crystal & symmetry & system & theory & remark & result \\
\hline
monoclinic InHgBi$_{2}$As$_{2}$ & No. 6 & - & HSE12 & - & D(E) averaged from about 0.2 eV below to about 0.2 eV above E$_{F}$ 0.352 states/eV per atom \\
Ag2GeSn & P4/mmm & - & r2SCAN & - & average volume per atom 20 A^3/atom \\
hexagonal Nb$_{5}$In & No. 189 & - & PBEsol & - & ΔH$_{f}$ 0.2 eV atom⁻¹ \\
RbLi2Sb & R-3m & - & r2SCAN & - & reciprocal of the direction-averaged inverse hole effective mass 0.347 m0 \\
orthorhombic LiSb$_{3}$O$_{4}$Cl$_{2}$ & No. 38 & biaxial ε$_{∥}$ = +3%, (100) plane & PBE0 & without LO-TO splitting & highest Γ-point phonon frequency 588 cm^-1 \\
tetragonal MgHgTe$_{2}$ & No. 115 & biaxial ε$_{∥}$ = -0.5%, (001) plane & B3LYP+SOC & - & calculated lowest direct bandgap 1.232 eV; E$_{strained}$ − E$_{unstrained}$ 0.228 meV/atom; average in-plane stress (σ$_{xx}$ + σ$_{yy}$)/2 (tensile > 0) -0.206 GPa \\
NaN3 & R-3m & - & HSE06 & - & calculated energy band gap 5.3 eV \\
trigonal NiAg$_{3}$In$_{2}$ & No. 164 & - & PBEsol & - & ΔH$_{f}$ 0.0 eV atom⁻¹ \\